First-principles data

Calculations on LaSn5 [Immm] with r2SCAN yield a nearest neighbours (Sn–Sn) of 2.96 Å and a nearest neighbours (La–Sn) of 3.44 Å. Calculations on Y3Pd4Ge4 [Immm] with r2SCAN yield an electrons per atom (filled shells, Ge 4p) of 3.0 and a band centre from the Fermi level (filled shells, Ge 4p) of -2.99 eV. Calculations on Ca1 La2 Ni9 [R-3m] with r2SCAN yield a quadrupole coupling size (La) of 14.0 MHz and a highest NQR line (La) of 3.01 MHz. With r2SCAN shifted to the HSE06 gap, we obtain for NaTaSiO5 [C2/c] a refractive index at long wavelengths of 1.83, an electronic permittivity of 3.34, a refractive index at 589 nm of 1.86, a birefringence at long wavelengths of 0.098, a birefringence at 589 nm of 0.109 and a Abbe number of 36. With r2SCAN, we obtain for La3PtZn3 [Imm2] a nearest neighbours (Pt–Zn) of 2.61 Å, a nearest neighbours (Zn–Zn) of 2.66 Å, a nearest neighbours (La–Pt) of 2.98 Å and a nearest neighbours (La–Zn) of 3.12 Å. With r2SCAN, we obtain for N1 Sc1 Zr4 [C2/c] a field gradient Vzz (Sc) of 2.28 ×10²¹ V/m², a field gradient's asymmetry (Sc) of 0.02, a quadrupole coupling size (Sc) of 12.1 MHz, a highest NQR line (Sc) of 2.59 MHz, a field gradient Vzz (N) of -0.57 ×10²¹ V/m² and a field gradient's asymmetry (N) of 0.46. Calculations on Cu2 F6 Zn1 [Pnnm] with r2SCAN+U yield an energy above hull of 40 meV/atom and a density of 4.74 g/cm³. Calculations on Al3 La2 Zn5 [P-4m2] with r2SCAN yield an absorption of a small sphere in water (400 to 700 nm) of 14 μm²/μm³ and an absorption of a small sphere in water (700 to 1350 nm) of 4.8 μm²/μm³. Calculations on Cd1 F4 Li1 Na1 [Imma] with r2SCAN yield an electron mass (along b) of 0.59 m_e, an electron mass (along c) of 0.64 m_e and an electron mass (along a) of 0.69 m_e. Calculations on dirubidium uranium hexafluoride (Rb2UF6) [Immm] with r2SCAN+U yield a nearest neighbours (U–F) of 2.21 Å and a nearest neighbours (Rb–F) of 2.80 Å. Calculations on Ga2 N1 Nb4 [Pbam] with r2SCAN yield a colour CIELAB (L*) of 78, a colour CIELAB (a*) of 0.00, a colour CIELAB (b*) of 1 and a colour CIELAB (C*) of 1. With r2SCAN, we obtain for Co6 Ti5 V1 [Immm] a site moments (V) of 1.33 μB. Calculations on Cl7 Cr2 Rb3 [I4/mmm] with r2SCAN+U+rVV10 yield a theoretical whole band gap of the insulating spin of 5.46 eV. With r2SCAN+rVV10, we obtain for Fe1 Pt1 Sb6 [C2/m] an electron density of states mass of 0.52 m_e, an effective density of conduction states at 300 K of 9.4e+18 per cm³, a distance to the next conduction band of 0.00 eV, a hole mass of 0.099 m_e, a hole density of states mass of 0.088 m_e and an effective density of valence states at 300 K of 6.6e+17 per cm³. With r2SCAN, we obtain for La2Ni2Zn3Al [Cm] a permittivity at 633 nm (ε1) of 2.0 and a permittivity at 633 nm (ε2) of 24. With r2SCAN+SOC, we obtain for Ba3 Ge1 Se4 [Pm] a r2SCAN gap with the coupling of 0.98 eV. Calculations on C11H11Br2NO5 [P-1] with r2SCAN+rVV10 yield a mean Bader basin volume (C) of 8.4 Å³, a mean Bader basin volume (H) of 6.0 Å³, a mean Bader basin volume (O) of 14.5 Å³, a mean Bader basin volume (N) of 12.3 Å³ and a mean Bader basin volume (Br) of 34.6 Å³. With r2SCAN+rVV10, we obtain for K3PbIn3Br8 [R-3m] an energy above hull of 53 meV/atom, a cohesive energy of 2.96 eV/atom, a density of 3.87 g/cm³ and a formation energy with spin-orbit coupling of -1.228 eV/atom. With r2SCAN shifted to the HSE06 gap, we obtain for Cu3 O8 Rb7 [P1] a theoretical onset above band gap of 0.05 eV, an onset of direct absorption at 10 per μm of 2.71 eV, a direct absorption at 589 nm of 0.00 per μm and an efficiency of an ideal solar cell 0.5 μm thick by direct absorption of 9.0 %. Calculations on Bi1 Ge2 La4 [I-42d] with r2SCAN yield a magnetisation of 0.038 T and a spin polarisation at Fermi level of 33 %. With r2SCAN+rVV10, we obtain for RbAgLa2Br8 [P2/m] an energy of formation of -1.83 eV per atom. Calculations on Pu2AsON [P3m1] with r2SCAN yield a site moments (As) of -0.33 μB, a site moments (O) of -0.07 μB and a site moments (N) of -0.29 μB. Calculations on Ru3Al2Ge [Cmmm] with r2SCAN yield a resistivity times mean free path along worst axis of 11.1 ×10⁻¹⁶ Ω m². With r2SCAN, we obtain for Au2 Ca3 Pb3 [P-62m] a theoretical band gap of 0.00 eV.